First-principles data

Calculations on hexagonal PtSrSb (P-6m2) (+1.5% biaxial strain in the (0001) plane, other dimensions held) with PET-OMat-S (machine-learned potential) (remark: without LO-TO splitting) yield a highest-frequency Γ mode without LO–TO splitting of 158 cm-1.

Calculations on tetragonal ordered W₀.₅Mo₀.₅Si₂ (P4/mmm) with r2SCAN+rVV10 yield a formation energy of -0.41 eV atom⁻¹.

With DFT-PBEsol, we obtain for trigonal ZnCdBeSe₃ (P3m1) an effective mass of electrons of 0.11 mₑ.

Calculations on rhombohedral Al₄GaPAs₄ (R3m) (+2% biaxial strain in the (0001) plane) with DFT-r2SCAN yield a lowest zone-center optical phonon frequency (negative if imaginary) of 53.72 cm-1, a ⟨ε_∞⟩ of 8.755 and a n_∞ (orientational average) of 2.959.